Calculations on a Si dangling bond (backed by two N and one O) with P in place of the Si near the interface of SiO2 on Si3N4 (distance from interface 2 into the amorphous Si3N4: 0.7 Å) with HISS (remark: one site in one model; not checked against measurements) yield a passivation reaction energy (negative if exothermic) exchanging atoms with black P and Si (Fermi level at mid-gap of amorphous Si3N4) of 0.32 eV.
With optB88-vdW//rev-vdW-DF2, we obtain for PhEt adsorbed on Mo(111) (PhEt: ethylbenzene) (remark: the same calculation in rev-vdW-DF2 missed its lab check) a chemisorption or physisorption energy (negative if bound) of -1.88 eV and an E_f (vs. CH4(g), H2(g)) of 5.54 eV.
Calculations on Cd-doped tetragonal (P42/nmc) Hf0.5Zr0.5O2 with Cd on 9.38% of cation sites and compensating vacancies on 4.69% of O sites (0 GPa, Zr15Hf14Cd3O61 quasirandom supercell, single configuration) with DFT (r2SCAN) (remark: not checked against measurements; the tetragonal cell is distorted, and is tetragonal only on average) yield a shortest pseudocubic lattice parameter of 5.112 angstrom, a middle pseudocubic lattice parameter of 5.122 angstrom and a longest edge of the pseudocubic cell of 5.143 angstrom.
With ωB97X-D3(BJ), we obtain for gaseous SiCl3(dmp)⁻ (doublet, anion of: trichloro(3-dimethylaminopropyl)silane) a carbon–silicon–nitrogen angle of 78 °, a smallest Cl–Si–Cl bond angle of 95 °, a maximum bond angle θ(Cl-Si-Cl) of 163 °, a smallest Cl–Si–N bond angle of 83 ° and a maximum Cl-Si-N angle of 177 °.